{"compound": "C_O-F complex near the a-SiO2/a-InGaZnO4 interface", "system": "5.4 Å deep in a-InGaZnO4, measured from interface 1", "method": "HSE06", "remark": "one site in one model; includes a wider rearrangement of the stack; an unsure charge correction; its depth differs with its charge; not checked against measurements", "energy to release F to an interstitial site 5.1 Å into amorphous InGaZnO4, Fermi level at the CBM of amorphous InGaZnO4 [eV]": 2.03}